Computed values

- Cs$_2$S$_2$O$_5$ (No. 11): DFT-HSE06 calculated band gap 4.67 eV
- SnSb2Te4 (R-3m): DFT-HSE06 calculated band gap 0.63 eV
- PbNi2I3Cl3 (P3): r2SCAN+rVV10 calculated band gap 1.56 eV
- intermetallic CaMgIn$_2$ (No. 225): DFT-PBEsol calculated band gap 0.00 eV